Simulation summary

With GGA-PBE, we obtain for the (111) surface of NiAg3 in Pm-3m (9.2 Å film) a surface energy per unit area of 0.9 J/m². With GGA-PBEsol, we obtain for the (010) surface of Rb2Pd3Se4 in No. 70 (8.3 Å film) a surface energy per unit area of 0.8 J/m². With PBE+D3, we obtain for the (001) surface of Li2AgSn2 in No. 141 (9.9 Å film) a density of electronic states g(E) within roughly 0.2 eV on either side of the Fermi level of 0.533 states/eV per atom. With MACE-MPA-0 (machine-learned potential), we obtain for Se substituting for S (site 4 of 4) in Mo3ReS8 in Pmm2 (1 in 16) (remark: doubtful: it includes the strain energy of another functional's geometry) a substitution energy E_sub of 0.2 eV. Calculations on the (110) surface of zinc-blende SiGe in F-43m (6.0 Å film, hydrogen-capped) with GGA-PBE yield an E_vac − E_CBM of 3.2 eV. Calculations on a V_F (q = 0) center in cubic barium fluoride (24-atom cell, F-rich) with GGA-PBEsol yield an E_form of 6.4 eV. With PBE+D3, we obtain for the (100) surface of ordered Ga0.8Al0.2P in No. 82 (8.7 Å film) a VBM depth below vacuum of 4.5 eV. With vdW-DF-C09, we obtain for a V_O (q = 0) center (site 4 of 4) in ordered Hf0.5Zr0.5O2 in No. 7 (24-atom cell, from the pure elements) (remark: doubtful: it includes the strain energy of another functional's geometry) an E_form of 6.5 eV. Calculations on a neutral Fe-on-Al antisite in L12 AlFe3 in Pm-3m (32-atom cell, Fe-rich) with GGA-PBEsol yield an E_form of 1.0 eV. Calculations on HfSnSe4 in Pc with GGA-PBEsol yield a volume of 23 Å³ per atom. Calculations on a Sb_Si center in AlTaCSi in No. 160 (1 in 7) with revTPSS yield a density of electronic states g(E) within roughly 0.4 eV on either side of the Fermi level of 0.282 states/eV per atom. Measurements on Fe (bcc, Im-3m) find a mean surface energy of 2.1 J/m². Calculations on the (110) surface of alpha-iron (4.0 Å film) with GGA-PBEsol (remark: doubtful: it includes the strain energy of another functional's geometry) yield a surface energy per unit area of 2.8 J/m². Calculations on a Pd_Pt center in fcc platinum (1 in 27) with GGA-PBE (remark: doubtful) yield a density of electronic states g(E) within roughly 0.4 eV on either side of the Fermi level of 1.547 states/eV per atom. Calculations on a sheet of Sb2S3 in C2/m (3 layers) with PBEsol+D3(BJ) yield a VBM depth below vacuum of 5.8 eV. Calculations on a Si_P center (next to 4 In) in In4AlP3As2 in No. 8 (1 in 9) with r²SCAN+D4 yield a theoretical largest gap near E_F of 0.744 eV and a theoretical energy gap between occupied and unoccupied states of 0.000 eV. With MACE-MPA-0 (machine-learned potential), we obtain for Na4ZnCdS4 in No. 23 a G_H of 11.54 GPa, a Young's modulus (Voigt–Reuss–Hill average) of 30.29 GPa, a maximum zone-centre phonon frequency ω_max of the modelled cell of 286.3 cm⁻¹, a Voigt-Reuss-Hill Poisson ratio ν_VRH of 0.312, a polycrystalline longitudinal elastic wave velocity v_l of 3.866 km/s and an aggregate shear-wave velocity V_S of 2.020 km/s. With rev-vdW-DF2, we obtain for a two-dimensional crystal of PbSnSe3 in No. 156 (1 layer) a theoretical band gap E_g of 0.0 eV. Calculations on the (010) surface of Pb3Se2Te in P21/m (4.4 Å film) with GGA-PBEsol yield an average nearest-neighbor distance ⟨d_NN⟩ of 2.852 angstrom, a height difference between the highest and lowest nuclei in the film of 2.483 angstrom and a minimum interatomic distance of 2.818 angstrom. With r²SCAN+rVV10, we obtain for SnGe2 in No. 164 (remark: doubtful) a density of electronic states g(E) within roughly 0.4 eV on either side of the Fermi level of 0.064 states/eV per atom. Calculations on an In_Sn center in A15 niobium-tin (1 in 8) with GGA-PBEsol yield a substitution energy E_sub of 0.9 eV. With GGA-PBE, we obtain for the (101) surface of RuNiSi4 in No. 123 (6.4 Å film) an average nearest-neighbor distance ⟨d_NN⟩ of 2.330 angstrom, a height difference between the highest and lowest nuclei in the film of 4.511 angstrom and a minimum interatomic distance of 2.273 angstrom. Calculations on the (11-20) surface of TiV3Al2C2 in P3m1 (5.8 Å film) with r²SCAN yield a work function φ of 3.7 eV. With GGA-PBEsol, we obtain for the (110) surface of CoCuAl2 in No. 123 (6.1 Å film) a surface energy per unit area of 1.8 J/m². Calculations on a two-dimensional crystal of ZnPS3 in No. 12 (2 layers) with HSE yield a theoretical lowest direct bandgap of 3.620 eV. Calculations on the (10-10) surface of ordered Mg0.5Zn0.5Se in No. 186 (3.5 Å film) with HSE yield a VBM depth below vacuum of 6.6 eV. Calculations on the (11-20) surface of Ti2NP in No. 166 (9.5 Å film) with LDA (remark: doubtful: it includes the strain energy of another functional's geometry) yield a surface energy per unit area of 2.2 J/m². With HSE06@PBE, we obtain for HfSSe in No. 156 a theoretical band gap E_g of 1.3 eV. Calculations on ordered Mg0.6Zn0.4O in No. 12 with MACE-MPA-0 (machine-learned potential) (remark: without LO-TO splitting) yield an ω_max(Γ) of 523 cm⁻¹. With PBE+D3(BJ), we obtain for a two-dimensional crystal of SnSSe in No. 12 (1 layer) a VBM depth below vacuum of 6.1 eV. Calculations on ordered Sn0.25Ge0.125Si0.625 in No. 38 with r²SCAN yield a volume of 24 Å³ per atom. With r²SCAN+D3(BJ), we obtain for Hg3BiSbS2Cl8 in Cm a directional harmonic mean hole mass ⟨1/m_h*⟩⁻¹ of 2.979 mₑ, a G_H of 11.30 GPa, a Young's modulus (Voigt–Reuss–Hill average) of 29.95 GPa, an alloy formation enthalpy from the C2/m parent compounds Hg3Bi2S2Cl8 and Hg3Sb2S2Cl8 of 0.442 meV atom⁻¹, a Voigt-Reuss-Hill Poisson ratio ν_VRH of 0.325 and a polycrystalline longitudinal elastic wave velocity v_l of 2.861 km/s. Calculations on the (11-20) surface of CaCN2 in R-3m (5.6 Å film) with HSE06@PBE yield a theoretical lowest direct bandgap of 3.773 eV.